Formula; Symmetry; Case; Method; Result
BaYAu2; P4/mmm; 197Au Mössbauer spectrum; DFT-r2SCAN; "quadrupole splitting (Au) -0.75 mm/s; field gradient Vzz (Au) -7.06 ×10²¹ V/m²; field gradient's asymmetry (Au) 0.00"
Ba2RhAuGa; No. 129; 197Au Mössbauer spectrum; DFT-r2SCAN; "quadrupole splitting (Au) -0.24 mm/s; field gradient Vzz (Au) -2.24 ×10²¹ V/m²; field gradient's asymmetry (Au) 0.00"
NaCdIrCl6; No. 163; 193Ir Mössbauer spectrum; r2SCAN+rVV10; "quadrupole splitting (Ir) -0.02 mm/s; field gradient Vzz (Ir) -0.16 ×10²¹ V/m²; field gradient's asymmetry (Ir) 0.00"
Y2Ag3Au2; No. 65; 197Au Mössbauer spectrum; DFT-r2SCAN; "quadrupole splitting (Au) 3.88 mm/s; field gradient Vzz (Au) 32.1 ×10²¹ V/m²; field gradient's asymmetry (Au) 0.96"
Ca2IrCuAl; No. 44; 193Ir Mössbauer spectrum; DFT-r2SCAN; "quadrupole splitting (Ir) -3.66 mm/s; field gradient Vzz (Ir) -22.2 ×10²¹ V/m²; field gradient's asymmetry (Ir) 0.66"
La2Ir4AuAs3; No. 115; 197Au Mössbauer spectrum; DFT-r2SCAN; "quadrupole splitting (Au) -0.06 mm/s; field gradient Vzz (Au) -0.59 ×10²¹ V/m²; field gradient's asymmetry (Au) 0.00"
Ag2AuF; No. 160; 197Au Mössbauer spectrum; DFT-r2SCAN; "quadrupole splitting (Au) 0.09 mm/s; field gradient Vzz (Au) 0.85 ×10²¹ V/m²; field gradient's asymmetry (Au) 0.00"
Pd6AuIn5; Immm; 197Au Mössbauer spectrum; DFT-r2SCAN; "quadrupole splitting (Au) -0.24 mm/s; field gradient Vzz (Au) -2.24 ×10²¹ V/m²; field gradient's asymmetry (Au) 0.05"
KAuSe; No. 63; 197Au Mössbauer spectrum; r2SCAN+rVV10; "quadrupole splitting (Au) -5.05 mm/s; field gradient Vzz (Au) -47.6 ×10²¹ V/m²; field gradient's asymmetry (Au) 0.09"
C14H20AuNS; No. 2; 197Au Mössbauer spectrum; r2SCAN+rVV10; "quadrupole splitting (Au) -8.14 mm/s; field gradient Vzz (Au) -76.4 ×10²¹ V/m²; field gradient's asymmetry (Au) 0.15"
Ba2IrSi; No. 164; 193Ir Mössbauer spectrum; DFT-r2SCAN; "quadrupole splitting (Ir) -4.31 mm/s; field gradient Vzz (Ir) -28.0 ×10²¹ V/m²; field gradient's asymmetry (Ir) 0.00"
NiIrCuGa; No. 47; 193Ir Mössbauer spectrum; DFT-r2SCAN; "quadrupole splitting (Ir) -2.78 mm/s; field gradient Vzz (Ir) -17.4 ×10²¹ V/m²; field gradient's asymmetry (Ir) 0.46"
Mg3ZrIr4; No. 229; 193Ir Mössbauer spectrum; DFT-r2SCAN; "quadrupole splitting (Ir) 1.76 mm/s; field gradient Vzz (Ir) 11.4 ×10²¹ V/m²; field gradient's asymmetry (Ir) 0.00"
Sc2AuZn; No. 123; 197Au Mössbauer spectrum; DFT-r2SCAN; "quadrupole splitting (Au) 1.37 mm/s; field gradient Vzz (Au) 12.9 ×10²¹ V/m²; field gradient's asymmetry (Au) 0.00"
AuGeSe3; C2/m; 197Au Mössbauer spectrum; r2SCAN+rVV10; "quadrupole splitting (Au) 2.86 mm/s; field gradient Vzz (Au) 26.7 ×10²¹ V/m²; field gradient's asymmetry (Au) 0.21"
MgHf2Au2; No. 127; 197Au Mössbauer spectrum; DFT-r2SCAN; "quadrupole splitting (Au) 1.79 mm/s; field gradient Vzz (Au) 15.8 ×10²¹ V/m²; field gradient's asymmetry (Au) 0.65"
NdIr2B2; Fddd; 193Ir Mössbauer spectrum; DFT-r2SCAN; "quadrupole splitting (Ir) 3.48 mm/s; field gradient Vzz (Ir) 21.8 ×10²¹ V/m²; field gradient's asymmetry (Ir) 0.47"
Sr2Ir2Al; No. 15; 193Ir Mössbauer spectrum; DFT-r2SCAN; "quadrupole splitting (Ir) -4.66 mm/s; field gradient Vzz (Ir) -29.9 ×10²¹ V/m²; field gradient's asymmetry (Ir) 0.26"
Mn2AuGe2; No. 51; 197Au Mössbauer spectrum; DFT-r2SCAN; "quadrupole splitting (Au) 2.10 mm/s; field gradient Vzz (Au) 17.4 ×10²¹ V/m²; field gradient's asymmetry (Au) 0.95"
MnAu2Zn3; No. 65; 197Au Mössbauer spectrum; DFT-r2SCAN; "quadrupole splitting (Au) 0.97 mm/s; field gradient Vzz (Au) 8.98 ×10²¹ V/m²; field gradient's asymmetry (Au) 0.34"
LuAu4; No. 87; 197Au Mössbauer spectrum; DFT-r2SCAN; "quadrupole splitting (Au) -0.88 mm/s; field gradient Vzz (Au) -7.66 ×10²¹ V/m²; field gradient's asymmetry (Au) 0.69"
Y2NiAuAl4; Amm2; 197Au Mössbauer spectrum; DFT-r2SCAN; "quadrupole splitting (Au) 1.67 mm/s; field gradient Vzz (Au) 15.7 ×10²¹ V/m²; field gradient's asymmetry (Au) 0.12"
MgAgAu; No. 63; 197Au Mössbauer spectrum; DFT-r2SCAN; "quadrupole splitting (Au) -1.34 mm/s; field gradient Vzz (Au) -11.1 ×10²¹ V/m²; field gradient's asymmetry (Au) 0.97"
LiSr3AuO6; No. 167; 197Au Mössbauer spectrum; DFT-r2SCAN; "quadrupole splitting (Au) -0.14 mm/s; field gradient Vzz (Au) -1.32 ×10²¹ V/m²; field gradient's asymmetry (Au) 0.00"